Calculated properties

r2SCAN with HSE06 band edges run on MgZn₇Se₈ in No. 216, Gd on the Mg site, an ordered alloy, with chemical potentials relative to the elements of 0 eV for Gd and 0 eV for Mg (remark: the guest's 4f shell is frozen; not checked against measurements) finished: formation energy at the VBM for charge state +1 = -1.91 eV, formation energy at the VBM for charge state -1 = 3.72 eV, formation energy (E_F = E_g/2) = -0.66 eV
HSE06 hybrid DFT run on monoclinic HfO₂ in No. 14, Si in an interstitial position, with the pure elements as reservoirs (remark: a lower state may be missing; not checked against measurements) finished: formation energy at the VBM for charge state -2 = 16.02 eV
r2SCAN+rVV10 with HSE06 band edges run on galena (PbS) in Fm-3m, P on S's site, in the growth that favours it most, with chemical potentials relative to the elements of -0.04 eV for P and -1.31 eV for S (remark: not checked against measurements) finished: formation energy at the VBM for charge state +1 = 1.32 eV, formation energy at the VBM for charge state -1 = 0.65 eV, formation energy (E_F = E_g/2) = 0.24 eV
r2SCAN+rVV10 with HSE06 band edges run on MgZnSe2 in P-4m2, interstitial Pd, an ordered alloy, in the growth that favours it most, with chemical potentials relative to the elements of -0.18 eV for Pd (remark: a lower state may be missing; not checked against measurements) finished: formation energy at the VBM for charge state +2 = 0.29 eV, formation energy at the VBM for charge state +1 = 0.60 eV, formation energy at the VBM for charge state 0 = 1.41 eV, formation energy (E_F = E_g/2) = 1.41 eV
r2SCAN with HSE06 band edges run on ferroelectric LiNbO₃, Ag in an interstitial position, in the growth that favours it most, with chemical potentials relative to the elements of 0 eV for Ag (remark: a lower state may be missing; an unsure finite-size correction; the guest may have taken a host atom's site; not checked against measurements) finished: formation energy at the VBM for charge state +5 = -6.84 eV, formation energy at the VBM for charge state +4 = -5.75 eV
r2SCAN with HSE06 band edges run on alpha-Al2O3 in R-3c, interstitial Ti, in the growth that favours it most, with chemical potentials relative to the elements of -0.5 eV for Ti (remark: a lower state may be missing; an unsure finite-size correction; not checked against measurements) finished: formation energy at the VBM for charge state -4 = 42.46 eV
r2SCAN with HSE06 band edges run on rhombohedral BaTiO3 in R3m, Sb on Ba's site, in the growth that favours it most, with chemical potentials relative to the elements of 0 eV for Sb and -4.54 eV for Ba (remark: not checked against measurements) finished: formation energy at the VBM for charge state +3 = -3.93 eV, formation energy at the VBM for charge state +2 = -2.91 eV, formation energy at the VBM for charge state +1 = -2.09 eV, formation energy (E_F = E_g/2) = -0.11 eV
r2SCAN+rVV10 with HSE06 band edges run on orthorhombic Sb2Se3 in Pnma, C on Se's site, on the 4c site with 3 Sb neighbours at a mean 2.87 Å, in the growth that favours it most, with chemical potentials relative to the elements of 0 eV for C and -0.48 eV for Se (remark: not checked against measurements) finished: formation energy at the VBM for charge state +4 = 1.67 eV, formation energy at the VBM for charge state +3 = 2.21 eV, formation energy at the VBM for charge state +2 = 2.46 eV, formation energy at the VBM for charge state +1 = 3.19 eV, formation energy at the VBM for charge state 0 = 4.05 eV, formation energy at the VBM for charge state -1 = 4.50 eV